Calculated properties

crystal, space group, case, functional, remark, result
monoclinic HfO₂, -, "carbon replacing oxygen paired with tin replacing hafnium (C_O–Sn_Hf), on the O site with 4 Hf neighbours at a mean 2.20 Å, net spin 1 μB at charge -1 and 0 μB at charge -2", r2SCAN, "one charge is never the lowest (negative U); the host also self-traps holes; such barriers missed their lab check, and real ones can be far lower", Marcus barrier for hole capture in charge state -2 0.52 eV
argutite (GeO₂), -, "copper replacing germanium (Cu_Ge), net spin 2 μB at charge -1 and 1 μB at charge -2", HISS, "such barriers missed their lab check, and real ones can be far lower", "Marcus barrier for conduction-band electron capture by the -1 charge state 0.45 eV; classical activation energy for hole capture at charge -2, from the CC diagram 0.99 eV; Marcus barrier for hole capture in charge state -2 0.84 eV"
wurtzite AlN, P6₃mc, "aluminum-on-nitrogen antisite defect (Al_N), net spin 0 μB at charge +4 and 1 μB at charge +3", HISS, "the same atoms are lower as another defect; one charge is never the lowest (negative U); an unsure charge correction; one vibration describes it poorly; such barriers missed their lab check, and real ones can be far lower", "Marcus barrier for conduction-band electron capture by the +4 charge state 0.79 eV; classical activation energy for hole capture at charge +3, from the CC diagram 1.27 eV; Marcus barrier for hole capture in charge state +3 0.48 eV"
zincblende GaP, F4̄3m, "phosphorus vacancy defect (Vac_P), net spin 1 μB at charge -2 and 0 μB at charge -3", DD-r2SCAN, "one charge is never the lowest (negative U); the same atoms are lower as another defect; other motions may carry the capture; the carrier changes its orbital on the way; such barriers missed their lab check, and real ones can be far lower", Marcus barrier for hole capture in charge state -3 1.50 eV
4H-SiC, P6₃mc, "oxygen replacing carbon paired with a carbon vacancy defect (O_C–Vac_C), on the hexagonal site of C and the quasi-cubic site of C, net spin 1 μB at charge +3 and 0 μB at charge +2", r2SCAN, "one charge is never the lowest (negative U); the pair isn't bound at some charges; one charge would lose its carrier to a band; such barriers missed their lab check, and real ones can be far lower", "Marcus barrier for conduction-band electron capture by the +3 charge state 2.22 eV; classical activation energy for hole capture at charge +2, from the CC diagram 0.16 eV; Marcus barrier for hole capture in charge state +2 0.16 eV"
β-Ga₂O₃, C2/m, "nitrogen replacing oxygen paired with a gallium vacancy defect (N_O–Vac_Ga), on the Ga site with 4 O neighbours at a mean 1.84 Å and the O site with 3 Ga neighbours at a mean 1.87 Å, net spin 1 μB at charge -1 and 0 μB at charge -2, in a metastable form at charge -1", HSE06, "one charge is never the lowest (negative U); the host also self-traps holes; such barriers missed their lab check, and real ones can be far lower", Marcus barrier for hole capture in charge state -2 0.06 eV
cubic Y₂O₃, Ia3̄, "nickel replacing yttrium (Ni_Y), on the Y site with 6 O neighbours at a mean 2.28 Å, net spin 1 μB at charge 0 and 2 μB at charge -1", HSE06, "from an extrapolated curve; such barriers missed their lab check, and real ones can be far lower", Marcus barrier for conduction-band electron capture by the 0 charge state 1.78 eV
Hf1 O4 Si1, I4₁/amd, "silicon-on-hafnium antisite defect (Si_Hf), net spin 0 μB at charge 0 and 1 μB at charge -1", HSE06, "such barriers missed their lab check, and real ones can be far lower", Marcus barrier for conduction-band electron capture by the 0 charge state 0.00 eV
α-CaF₂, -, "oxygen replacing fluorine (O_F), net spin 0 μB at charge +1 and 1 μB at charge 0", HISS, "a lower electronic state was found; one vibration describes it poorly; the carrier changes its orbital on the way; such barriers missed their lab check, and real ones can be far lower", Marcus barrier for conduction-band electron capture by the +1 charge state 0.41 eV; Marcus barrier for hole capture in charge state 0 0.25 eV
β-Si₃N₄, -, "carbon replacing silicon paired with carbon replacing silicon (C_Si–C_Si), net spin 0 μB at charge -2 and 1 μB at charge -3, in a metastable form at charge -2", r2SCAN, "it has rearranged away from the named sites; one charge is never the lowest (negative U); the carrier changes its orbital on the way; one vibration describes it poorly; such barriers missed their lab check, and real ones can be far lower", Marcus barrier for conduction-band electron capture by the -2 charge state 0.06 eV
zinc-blende GaAs, F-43m, "interstitial As, net spin 1 μB at charge 0 and 0 μB at charge -1, in a metastable form at charge 0", DD-r2SCAN, "other motions may carry the capture; such barriers missed their lab check, and real ones can be far lower", Marcus barrier for conduction-band electron capture by the 0 charge state 0.01 eV; Marcus barrier for hole capture in charge state -1 0.31 eV
Ga1 In1 O4 Zn1, P2/m, "tin replacing indium paired with tungsten replacing indium (Sn_In–W_In), with its cations ordered, on the In site with 6 O neighbours at a mean 2.19 Å and the In site with 6 O neighbours at a mean 2.19 Å, net spin 1 μB at charge +3 and 2 μB at charge +2, in a metastable form at charge +2", HISS, "the pair isn't bound at some charges; the carrier changes its orbital on the way; such barriers missed their lab check, and real ones can be far lower", Marcus barrier for conduction-band electron capture by the +3 charge state 0.00 eV; Marcus barrier for hole capture in charge state +2 0.62 eV